## gaseous BCl2(StBu), name: (tert-butanethiolato)dichloroborane
B2GP-PLYP-D3(BJ)//ωB97X-D3(BJ) results
remark: not checked against measurements
vertical ionisation energy (VIE): 9.56 eV
adiabatic ionisation potential (AIP): 9.08 eV
electron affinity (adiabatic): 0.22 eV
VDE of the anion: 1.31 eV

## gaseous CuCp(thf), name: (cyclopentadienyl)(tetrahydrofuran)copper
ωB97M-V//ωB97X-D3(BJ) results
remark: not checked against measurements
vertical ionisation energy (VIE): 6.93 eV

## gaseous Ni(C2Me2)(CO)3, name: (2-butyne)tricarbonylnickel
PBE0-D3(BJ)//ωB97X-D3(BJ) results
remark: not checked against measurements; the double hybrid and the other functionals disagree
vertical ionisation energy (VIE): 7.30 eV
adiabatic ionisation potential (AIP): 6.89 eV

## gaseous Ni(CO)3(CNMe), name: tricarbonyl(methyl isocyanide)nickel
r2SCAN-D4//ωB97X-D3(BJ) results
remark: not checked against measurements; the double hybrid and the other functionals disagree
vertical ionisation energy (VIE): 8.09 eV
adiabatic ionisation potential (AIP): 7.91 eV

## gaseous Zr(O)H, name: hydridooxozirconium
PBE0-D3(BJ)//ωB97X-D3(BJ) results
remark: not checked against measurements
vertical ionisation energy (VIE): 7.12 eV
adiabatic ionisation potential (AIP): 7.05 eV
EA_vert: 1.02 eV
electron affinity (adiabatic): 1.13 eV
VDE of the anion: 1.17 eV

## gaseous InH3, name: indium trihydride
ωB97M-V//ωB97X-D3(BJ) results
remark: not checked against measurements
vertical ionisation energy (VIE): 10.68 eV
adiabatic ionisation potential (AIP) for forming the cation as weakly bound fragments: 9.65 eV
EA_vert: 0.26 eV
electron affinity (adiabatic): 0.51 eV
VDE of the anion: 1.10 eV

## gaseous Si(CF3)2, name: bis(trifluoromethyl)silicon
r2SCAN-D4//ωB97X-D3(BJ) results
remark: not checked against measurements
vertical ionisation energy (VIE): 10.05 eV
ionization energy (adiabatic, cation rearranged): 7.43 eV
EA_vert: 2.21 eV
VDE of the anion: 2.74 eV

## gaseous ZnMe2(py), name: dimethyl(pyridine)zinc
PBE0-D3(BJ)//ωB97X-D3(BJ) results
remark: not checked against measurements
vertical ionisation energy (VIE): 8.19 eV
adiabatic ionisation potential (AIP): 7.23 eV
electron affinity (adiabatic): 0.44 eV
VDE of the anion: 0.75 eV

## gaseous AlF, name: aluminium monofluoride
CCSD(T)//ωB97X-D3(BJ) results
vertical ionisation energy (VIE): 9.73 eV
adiabatic ionisation potential (AIP): 9.66 eV

## gaseous Ag(allyl), name: (allyl)silver
r2SCAN-D4//ωB97X-D3(BJ) results
remark: not checked against measurements
vertical ionisation energy (VIE): 7.47 eV
adiabatic ionisation potential (AIP): 7.09 eV
EA_vert: 0.76 eV
electron affinity (adiabatic): 0.88 eV
VDE of the anion: 0.89 eV

## gaseous YCl3(OH2), name: aquatrichloroyttrium
ωB97M-V//ωB97X-D3(BJ) results
remark: not checked against measurements
vertical ionisation energy (VIE): 11.10 eV
adiabatic ionisation potential (AIP): 10.03 eV
EA_vert: 0.41 eV
electron affinity (adiabatic): 0.73 eV
VDE of the anion: 1.36 eV

## gaseous AlMe(NH2)2, name: diamido(methyl)aluminium
PBE0-D3(BJ)//ωB97X-D3(BJ) results
vertical ionisation energy (VIE): 8.86 eV

## gaseous NEt2, name: diethylaminyl radical
ωB97M-V//ωB97X-D3(BJ) results
remark: not checked against measurements
vertical ionisation energy (VIE): 9.10 eV
ionization energy (adiabatic, cation rearranged): 5.09 eV
EA_vert: 0.47 eV
VDE of the anion: 0.75 eV

## gaseous ZnEt(OMe), name: ethyl(methoxo)zinc
CCSD(T)//ωB97X-D3(BJ) results
remark: not checked against measurements
vertical ionisation energy (VIE): 9.54 eV
adiabatic ionisation potential (AIP): 9.13 eV

## gaseous HfCl2I, name: dichloroiodohafnium
CCSD(T)//ωB97X-D3(BJ) results
remark: not checked against measurements
vertical ionisation energy (VIE): 7.75 eV
adiabatic ionisation potential (AIP): 7.61 eV
electron affinity (adiabatic): 1.48 eV

## gaseous Sn(OAc), name: (acetato)tin
ωB97M-V//ωB97X-D3(BJ) results
remark: not checked against measurements
vertical ionisation energy (VIE): 6.69 eV
adiabatic ionisation potential (AIP): 6.55 eV
EA_vert: 0.40 eV
adiabatic EA (anion rearranges during geometry optimization): 0.76 eV
vertical detachment energy of the rearranged anion: 1.37 eV